Computed values

At the DFT (LDA) level, a bilayer of α-In2Se3 (fourfold side down) on α-In2Se3 (fourfold side up) midway between AcBbA BcCaB and AcBbA CaAbC stacking (at +4% biaxial strain, sites lettered from the bottom, anions in capitals) (remark: not checked against measurements) shows a ΔE relative to AcBbA BcCaB stacking of 31.40 meV per unit cell and a perpendicular distance between facing atomic planes of neighbouring layers of 2.960 Å.